Simulation summary

| compound | space group | case | theory | remark | net moment [μB/atom] |
|---|---|---|---|---|---|
| MoInO4 | P21/c | - | PBEsol+SOC | - | 0.17 |
| Co3AuSn2 (10-10) | P-3m1 | t_film = 11.2 Å | LDA | - | 0.41 |
| CoPd2 (001) | C2/m | t_film = 5.9 Å | PBEsol | - | 0.92 |
| FeCN2 (11-20) | P63/mmc | t_film = 7.6 Å | HISS | not the ground state | 1.00 |
| Ru2CoNi2Al3 (11-20) | R3m | t_film = 8.2 Å | HSE06 | - | 0.53 |
| SrMnZrN3 | P21/m | - | vdW-DF2 | - | 0.26 |
| PuSe | Fm-3m | - | r2SCAN | - | 2.89 |
| SrMnSb2 (100) | P4/nmm | t_film = 8.7 Å | HSE06 | not the ground state | 1.01 |